The (110) surface of BaMg2Ag4 (space group I4/mmm) (ending in Ag over 2 Mg and, on the other side, ending in BaAg2 over Ag) was studied in r²SCAN, where its average surface formation energy equals 0.71 J/m² and its average tensile surface stress (τ11 + τ22)/2 equals 0.8 N/m.

The (001) surface of Ba2Ti2Fe2As4O (space group I4/mmm) (ending in half a plane of Ba over As and Ti2O and, on the other side, ending in half a plane of Ba over As and 2 Fe) was studied in r²SCAN, where its average surface formation energy equals 0.65 J/m² and its average tensile surface stress (τ11 + τ22)/2 equals -0.1 N/m.

The (001) surface of Ho2Ni2In (space group Cmmm) (ending in 2 Ho over Ni2In and, on the other side, ending in Ni2In over 2 Ho) was studied in r²SCAN, where its average surface formation energy equals 1.54 J/m² and its average tensile surface stress (τ11 + τ22)/2 equals 1.2 N/m.

The (10-11) surface of CsK2 (space group P63/mmc) (ending in 2 K over K and, on the other side, ending in Cs over Cs and K) was studied in r²SCAN, where its average surface formation energy equals 0.11 J/m² and its average tensile surface stress (τ11 + τ22)/2 equals 0.0 N/m.

Within r²SCAN, a (001)-oriented surface of orthorhombic Ta3SiN (space group Cmcm, No. 63) (top layer Ta, then N and, on the other side, top layer TaSi, then Ta) is found to have an average surface formation energy of 2.49 J/m² and an average tensile surface stress (τ11 + τ22)/2 of 4.0 N/m.

Within r²SCAN, a (11-20)-oriented surface of rhombohedral Mg3IrO6 (space group R-3, No. 148) (top layer O, then 2 Mg and, on the other side, top layer O, then Mg) is found to have an average surface formation energy of 1.23 J/m², an energy of occupied surface states above the valence band maximum of 0.55 eV and an average tensile surface stress (τ11 + τ22)/2 of 0.4 N/m.

The (110) surface of CaBe13 (space group Fm-3c) (ending in CaBe over Be and, on the other side, ending in Be over 2 Be) was studied in r²SCAN, where its average surface formation energy equals 2.33 J/m² and its average tensile surface stress (τ11 + τ22)/2 equals 1.0 N/m.

A (100)-oriented surface of tetragonal BaMg4Si3 (space group P4/mmm, No. 123) (top layer BaMg2Si, then Mg2Si2 and, on the other side, top layer Mg2Si2, then BaMg2Si) was studied in r²SCAN, where its average surface formation energy equals 1.00 J/m² and its average tensile surface stress (τ11 + τ22)/2 equals 0.5 N/m.

A (111)-oriented surface of cubic CeRh3B (space group Pm-3m, No. 221) (top layer B, then CeRh3 and, on the other side, top layer CeRh3, then B) was studied in r²SCAN, where its average surface formation energy equals 1.90 J/m² and its average tensile surface stress (τ11 + τ22)/2 equals 2.3 N/m.

A (10-11)-oriented surface of trigonal La2Pd3AuSn2 (space group P3m1, No. 156) (top layer a half layer of Sn, then La) was studied in r²SCAN, where its average surface formation energy equals 1.13 J/m² and its average tensile surface stress (τ11 + τ22)/2 equals 1.7 N/m.

Within r²SCAN, a (110)-oriented surface of tetragonal Ta2CrB2 (space group P4/mbm, No. 127) (top layer a half layer of B, then Ta and, on the other side, top layer a half layer of B, then Ta2B2) is found to have an average surface formation energy of 4.01 J/m² and an average tensile surface stress (τ11 + τ22)/2 of 3.9 N/m.

Within r²SCAN, a (10-12)-oriented surface of hexagonal YAuGe (space group P63mc, No. 186) (top layer a half layer of Au, then Ge and 2 Y and, on the other side, top layer a half layer of Au, then Ge) is found to have an average surface formation energy of 1.19 J/m² and an average tensile surface stress (τ11 + τ22)/2 of 0.8 N/m.